Simulation summary

Formula & Space group & Case & Functional & Remark & Result & experimental value \\
\hline
ZrW$_{2}$Mo & P2/m, no. 10 & at p = 5 GPa & EAM (force field) & - & average volume per atom 17 Å³/atom & - \\
Pt2PdCoSi4 & Pm & - & PET-OMat-S (machine-learned potential) & without LO-TO splitting & highest Γ-point phonon frequency 422 cm⁻¹ & - \\
CuAu-ordered Ga2SbAs & P-4m2 & +1.5% biaxial strain in the (100) plane & B3LYP & doubtful: the run may have ended in a false, metastable or unconverged electronic or spin state & calculated minimum direct energy gap 0.285 eV & unstrained GaAs0.5Sb0.5 (alloy, F-43m): band gap = 0.81 eV \\
HfSSe & P3m1, no. 156 & (0001) plane strained biaxially by +1.5% & r²SCAN+D3(BJ) & - & out-of-plane strain ε$_{⊥}$ for the (0001) orientation -0.674 % & - \\
hexagonal lanthanum(III) oxide & - & - & PBE+D3(BJ)-ATM & - & lowest ω$_{opt}$(Γ) (< 0 if imaginary) 100.7 cm⁻¹; orientationally averaged electronic relative permittivity ε$_{r}$,∞ 4.796; directionally averaged long-wavelength refractive index 2.190; refractive index difference n$_{e}$ − n$_{o}$ -0.024 & electronic permittivity = 4 (from refractive index squared), refractive index = 2.03 (at 589 nm) \\
germanium disulphide & - & two-dimensional crystal & PBE+SOC & - & harmonic mean of the directional hole effective masses 0.688 m_0 & - \\
Li$_{2}$MnCoAs$_{2}$ & P$\bar{4}$m2, no. 115 & +0.8% [100] uniaxial strain & GGA-PBE & doubtful & net magnetic moment μ 0.2 Bohr magnetons per atom & - \\
glaserite-type K3NaSe2O8 & P-3m1 & -3% uniaxial strain along [1-100] & SCAN & - & calculated minimum direct energy gap 4.526 eV & - \\
SrMnOTe & Cmcm, no. 63 & - & r²SCAN & doubtful: it includes the strain energy of another functional's geometry & ΔE$_{f}$ -1.6 eV/atom & - \\
AlGa$_{7}$P$_{8}$ & P$\bar{6}$m2, no. 187 & - & PBE+D3(BJ) & - & volumetric mass density 3.365 g/cm³; average nearest-neighbor distance ⟨d$_{NN}$⟩ 2.250 Å; lattice constant a 7.800 Å; lattice constant c 7.144 Å; avg. NN distance at the Ga site (3 neighbors) 2.251 Å & - \\
CaHoCo$_{2}$Si$_{4}$ & Immm, no. 71 & - & GGA-PBE & - & average volume per atom 16 Å³/atom & - \\
SnSiS$_{4}$ & I$\bar{4}$, no. 82 & - & PBE0@PBE & - & calculated E$_{g}$ 3.9 eV & - \\